Ca2CuGa3Al4 (P-4m2) by r2SCAN → volume 19.2 Å³ per atom
ScCr5 (C2/m) by r2SCAN → volume 12.7 Å³ per atom